* rhombohedral Sc₃BIn (R3̄m), C_B defect, 1 out of 7: MACE-MPA-0 (machine-learned potential) substitution energy -1.4 eV
* SiGe (P3m1), Ga substituting for Si (site 3 of 6), 1 in 18: PET-OMat-S (machine-learned potential) substitution energy 0.3 eV
* rhombohedral SnSi₃ (R3), Al_Sn defect (site 3 of 3), 1 out of 6: AM05 (remark: doubtful: it includes the strain energy of another functional's geometry) substitution energy 0.4 eV
* AuBr, S substituting for Br in a sheet, 1 in 18: PBEsol substitution energy 1.0 eV
* tetragonal barium zirconate (BaZrO₃) (I4/mcm), La_Zr defect, 1 out of 6: PBEsol (remark: doubtful: it includes the strain energy of another functional's geometry) substitution energy 4.0 eV
* rhombohedral Zr₂CN (R3̄m), Si_C defect, 1 out of 8: PET-OMat-S (machine-learned potential) substitution energy 3.0 eV
* hexagonal WMoS₄ (P6̄m2), In_Mo defect, 1 out of 4: LDA (remark: doubtful: it includes the strain energy of another functional's geometry) substitution energy 5.9 eV
* Ga4Al4P3As5 (Pm), Sn substituting for Ga (site 4 of 4), 1 in 8: SevenNet-0 (machine-learned potential) substitution energy 0.7 eV
* gamma-indium monoselenide (R3m), Cl_Se defect (site 1 of 2), 1 out of 14: LDA (remark: doubtful: it includes the strain energy of another functional's geometry) substitution energy 0.3 eV
* SiGe5C6 (P31m), B substituting for C (site 2 of 3), 1 in 18: PBEsol substitution energy 0.9 eV
* orthorhombic V₅B₂Si (Fmmm), Nb_V defect (3-fold site), 1 out of 20: r2SCAN substitution energy 0.4 eV
* monoclinic Hf₃CN₂ (P2/m), S_N defect (site 1 of 3), 1 out of 8: rSCAN (remark: doubtful: it includes the strain energy of another functional's geometry) substitution energy 2.7 eV
* cubic InRu (Pm3̄m), Sc_In defect, 1 out of 16: PET-OMat-S (machine-learned potential) substitution energy -1.7 eV
* trigonal ScGe₂SbTe₅ (P3m1), Ga_Ge defect (site 1 of 2), 1 out of 8: rVV10 substitution energy -0.1 eV
* tetragonal HZO (HfZrO₄) (P4̄m2), F_O defect (next to 2 Zr), 1 out of 16: PBEsol (remark: doubtful: it includes the strain energy of another functional's geometry) substitution energy 1.8 eV
* InAl2As3 (C222), Ge substituting for As (next to 3 Al and 1 In), 1 in 12: LDA substitution energy 1.6 eV